Simulation summary

reaction Ir(MeCp)(cod)* → Ir(cyclo[CCH2CH2CHCHCH2CH2CH])(MeCp)* + H* on Ir(111) precovered with 0.6 (MeCp) per nm², 1.61 nm² cell, cod: 1,5-cyclooctadiene
functional: harmonic transition-state theory on RPBE//rev-vdW-DF2
remark: may be too fast, as any rise to the separated fragments isn't counted; the reactant is unbound in this method, so this means little
log10 of the rate constant of the forward reaction in s⁻¹ at 200 °C: -7.5
log10 of the rate constant of the forward reaction in s⁻¹ at 300 °C: -4.2
log10 of the rate constant of the forward reaction in s⁻¹ at 400 °C: -1.9

bare Co(0001), HfCl4 adsorbed on a full inhibitor layer of acetylacetone (enol) (bound by Hacac → C5H7O2* + ½ H2; 2.7 per nm²), less one molecule per cell,, 1.47 nm² cell, gas at 10 Pa
functional: transition-state theory on r2SCAN+rVV10
remark: not checked against measurements; with estimated vibrations
log₁₀ of the equilibrium fractional surface coverage of the undissociated molecule at 250 °C, reactions excluded: 0.0

SiHOC(CH₃)(CHC(CH₃)(O))* → acac* + SiH* on the Si-terminated IrSi(011) surface (b < a < c), acac: acetylacetonate
functional: RPBE//rev-vdW-DF2
remark: not checked against measurements
surface reaction energy ΔE, each adsorbate in its own cell: 0.86 eV

ZnO (P63mc) with Al on 2.08% of the Zn sites (8.8×10²⁰ cm⁻³), periodic array of neutral dopants, at the undoped r2SCAN lattice, no spin-orbit coupling
functional: TASK on r2SCAN geometries
remark: not checked against measurements
ε_F − ε_c for rigid undoped-host bands at matched electron concentration: 0.979 eV
rigid-band density of states at the Fermi level of the undoped host at the same electron concentration: 1.7e+21 per eV per cm³